{"compound": "orthorhombic CaGeO3", "space_group": "Imma", "method": "DFT (r2SCAN)", "net magnetic moment [μB per atom]": 0.00}
{"compound": "cubic MnFeCo2", "space_group": "Fm-3m", "method": "DFT (r2SCAN)", "net magnetic moment [μB per atom]": 2.28}
{"compound": "rhombohedral Tl2CoMnO6", "space_group": "R3", "method": "r2SCAN+U", "net magnetic moment [μB per atom]": 0.60}
{"compound": "hexagonal KCu3Au2", "space_group": "P6/mmm", "method": "DFT (r2SCAN)", "net magnetic moment [μB per atom]": 0.00}
{"compound": "rhombohedral NiPtCr2O6", "space_group": "R3", "method": "r2SCAN+U", "remark": "the magnetic order is undecided", "net magnetic moment [μB per atom]": 0.20}
{"compound": "ZrNb5", "space_group": "P-3m1", "method": "r2SCAN+rVV10", "net magnetic moment [μB per atom]": 0.00}
{"compound": "V3O8", "space_group": "Cmmm", "method": "DFT (r2SCAN)", "remark": "the magnetic order is undecided", "net magnetic moment [μB per atom]": 0.09}
{"compound": "trigonal Mg2NiO3", "space_group": "P-3m1", "method": "DFT (r2SCAN)", "remark": "the magnetic order is undecided", "net magnetic moment [μB per atom]": 0.33}